Simulation summary

CaPd<sub>4</sub>O<sub>8</sub> (calcium palladium oxide) (space group R-3m, rhombohedral) (on the lattice of BaPd4O8) was studied in r2SCAN meta-GGA, where its mean density of states in a window of roughly ±0.4 eV centred on E<sub>F</sub> equals 0.702 states/eV per atom. Within PET-OMat-S+D3(BJ) (machine-learned potential), Zr<sub>3</sub>Pt<sub>2</sub>NiGe<sub>3</sub> (zirconium platinum nickel germanide) (space group P3m1, trigonal) is found to have a c<sub>44</sub> of 63.81 GPa, a Poisson's ratio ν<sub>H</sub> in the Hill approximation of 0.305, a speed of sound (longitudinal, polycrystalline) of 4.979 km s⁻¹, a shear sound speed (polycrystalline) of 2.638 km s⁻¹ and a Debye temperature from elastic wave velocities of 332.5 K. Within DFT (PBEsol), ZrNbMn<sub>4</sub> intermetallic (space group F-43m, cubic) (spins tetrahedral) is found to have a net magnetization of 0.00 μB per atom. V<sub>6</sub>PdPt intermetallic (space group Pm-3, cubic) was studied in r2SCAN meta-GGA, where its average volume per atom equals 13.7 Å3/atom. BaCu<sub>4</sub>P<sub>2</sub> (barium copper phosphide) (space group R-3m, rhombohedral) (-1% biaxial strain in the (0001) plane) was studied in DFT (PBEsol), where its calculated VBM–CBM gap equals 0.00 eV. Within GLLB-SC, alpha-Ga<sub>4</sub>GeO<sub>8</sub> (space group C2/m, monoclinic) is found to have a calculated direct gap E<sub>g</sub>,dir of 4.612 eV. Within PET-OMAD-S (machine-learned potential), YAlN<sub>2</sub> (yttrium aluminum nitride) (space group C2/m, monoclinic) is found to have a Voigt–Reuss–Hill shear modulus of 119.4 GPa, an isotropic Young's modulus in the Voigt–Reuss–Hill (VRH) scheme of 290.1 GPa, a Poisson's ratio ν<sub>H</sub> in the Hill approximation of 0.215, a speed of sound (longitudinal, polycrystalline) of 7.981 km s⁻¹, a shear sound speed (polycrystalline) of 4.810 km s⁻¹ and a Debye temperature from elastic wave velocities of 700.0 K. Within MACE-MPA-0 (machine-learned potential), InGa4N3Bi2 (space group R3m) is found to have an average volume per atom of 19.4 Å3/atom.